Calculations on dicopper oxide (No. 224) with hybrid DFT (HSE06) yield a computed band gap E_g of 2.1 eV. Measurements on it find a band gap of 2.2 eV (direct).
Calculations on BaCaTe2 (R3m) with DFT (r2SCAN) (remark: without LO-TO splitting) yield a highest Γ-point phonon frequency of 194 cm-1.
With PBEsol+DMFT, we obtain for Ti2TaWN2 (No. 99) a largest lasting magnetic moment of any d shell in the paramagnetic regime of 0.215 Bohr magnetons, a maximum short-time (τ = 0) d-shell moment of 1.607 Bohr magnetons and an effective mass enhancement of 1.151.
With HSE06+D3(BJ), we obtain for Ga3Al3TeSe2S3 (P31m) (+2% biaxial strain in the (0001) plane, other dimensions held) a computed band gap E_g of 1.9 eV.
With DD-r2SCANH, we obtain for K2Ag2ThS4 (No. 12) a computed smallest direct gap of 3.058 eV.
With DFT (r2SCAN), we obtain for 2H delafossite silver aluminium oxide ((0001) plane strained biaxially by +1%) a computed smallest direct gap of 3.050 eV.
Calculations on ZnMgPtSb (No. 216) with DFT-PBEsol (remark: doubtful: the cell is unstable against strain in DFT) yield an elastic stiffness constant C11 of 77.48 GPa, an elastic stiffness constant C12 of 111.2 GPa and an elastic stiffness constant C44 of -14.87 GPa.
Calculations on Ba2Au4ZnGaIn2 (C222) with hybrid DFT (HSE06) yield a DOS near E_F (about ±0.4 eV) of 0.481 states/eV per atom and an excess enthalpy over a mechanical mixture of I-4m2 BaAu2ZnIn and I-4m2 BaAu2GaIn of 2.587 meV atom⁻¹.
Calculations on ZrZn2Si (No. 123) with hybrid DFT (HSE06) yield a formation energy per atom of -0.4 eV per atom.
With DFT (r2SCAN), we obtain for InAg (No. 194) a softest optical mode frequency at q = 0 (negative if unstable) of 86.98 cm-1.
Calculations on Ag5In (P-62m) with DFT-PBEsol yield a room-temperature resistivity of 5 μΩ·cm.
With WC, we obtain for LaAuSi (No. 194) a DOS near E_F (about ±0.2 eV) of 0.560 states/eV per atom.
With DFT (r2SCAN), we obtain for MgScTi (No. 107) a volume per atom of 21 A^3/atom.
Calculations on Rb2NaInCl4 (No. 10) with vdW-DF2 yield a conduction-band effective mass of 0.71 m0.
With PET-MAD-S 1.6+D3(BJ) (machine-learned potential), we obtain for barium dicarbide (No. 12) a softest optical mode frequency at q = 0 (negative if unstable) of 45.05 cm-1.
Calculations on Ru2Ir2Co (No. 71) with PET-OMat-S (machine-learned potential) yield a softest optical mode frequency at q = 0 (negative if unstable) of 108.0 cm-1.